First-principles data

aqueous Ga-N bond-breaking reaction between H3PO4 and the [Ga(OH)3-NH2]⁻ cluster model of GaN in caustic solution, 3 added explicit waters, c(etchant) = 1 mol/L, via initial addition of the new group to the metal | PBE0-D3(BJ)/SMD//B3LYP-D4 (remark: this method missed its lab check; includes the metal's uptake of water; the metal may hold too few waters) | Gibbs free energy of the reactant complex relative to the separated reactants at 25 °C: -95.6 kJ/mol | G_rel of the 1st TS (forming Ga–O bond, 25 °C, zero at separated reactants): -80.6 kJ/mol | Gibbs energy with respect to the infinitely separated reactants of the intermediate with the bond intact and a new group other than water coordinated to the metal at 25 °C: -109.8 kJ/mol | free energy of the second transition state (Ga–N bond breaking) relative to the isolated reactants at 25 °C: -70.9 kJ/mol | product-complex free energy at 25 °C, referenced to the free reactants: -106.1 kJ/mol
Si(111), with one H on each top Si atom, ordered monolayer of the alkene C20H40 (Si-H* + R-CH=CH2 → Si-CH2CH2R*, R = octadecyl), 5.21 molecules per nm², 2 per cell | optB88-vdW on rev-vdW-DF2 geometries (remark: not checked against measurements) | energy of reaction per attached molecule starting from the unfunctionalised substrate and the gas (negative if downhill): -2.62 eV
Zn and Ti co-doped wurtzite GaN (8.33% and 8.33% of cation sites, respectively), zero pressure, one Ga40Zn4Ti4N48 SQS | PBEsol (remark: not checked against measurements) | unit-cell dimension a: 3.199 Å | c-axis lattice parameter: 5.182 Å
solution-phase Si-Si bond oxidation of Si(OH)3-SiH3 (Si cluster model, oxidizer: H2O2, solvent: water), 1 further explicit water, etchant at 1 mol/L, multistep oxidation | ωB97M-V/SMD//B3LYP-D4 (remark: this method missed its lab check; the change with temperature is unreliable) | Gibbs free energy barrier at 80 °C (largest rise from the reactants or any preceding minimum): 118.9 kJ/mol | log10 of the reaction rate per bond in 1/s from the Eyring equation at 80 °C with 1 M etchant: -4.7